Computed values

Ba2CaPd2 (R-3, rhombohedral), (10-11) facet by r2SCAN -> surface energy σ 0.44 J m⁻²
BaTc4Si2 (Cmmm, orthorhombic), (010) facet, different surface termination by PBE -> surface energy σ 0.90 J m⁻²
Li4PtIn (P6/mmm, hexagonal), (11-20) facet by r2SCAN -> surface energy σ 0.78 J m⁻²
CsCl-type LaAg (Pm-3m), (211) surface by PBE -> surface energy σ 0.82 J m⁻²
BaPdSi3 (I4mm, tetragonal), (110) facet by PBE -> surface energy σ 0.68 J m⁻²
BaSn2 (P-3m1, trigonal), (10-11) facet by PBE -> surface energy σ 0.48 J m⁻²
AcInSi (Imma, orthorhombic), (001) facet by r2SCAN -> surface energy σ 0.97 J m⁻²
La3Mg3Ni2Au (P-62m), (21-30) surface, no spin by r2SCAN -> surface energy σ 0.91 J m⁻²
thorium digermanide (Cmcm, orthorhombic), (021) facet by r2SCAN -> surface energy σ 0.86 J m⁻²
BaSrPdBi (F-43m, cubic), (110) facet by r²SCAN+rVV10 -> surface energy σ 0.39 J m⁻²
BaPtGe (P213), (110) surface by PBE -> surface energy σ 0.73 J m⁻²
AcRu2B2 (Fddd, orthorhombic), (101) facet by PBE -> surface energy σ 1.52 J m⁻²
Cs2Pt7 (P6/m, hexagonal), (0001) facet by r2SCAN -> surface energy σ 0.21 J m⁻²
cubic antiperovskite Sr3AsN, (211) facet by r²SCAN+rVV10 -> surface energy σ 0.90 J m⁻²
HfTa (Pm-3m), (211) surface by PBE -> surface energy σ 1.91 J m⁻²
ScAu2 (I4/mmm, tetragonal), (110) facet by r²SCAN+rVV10 -> surface energy σ 1.46 J m⁻²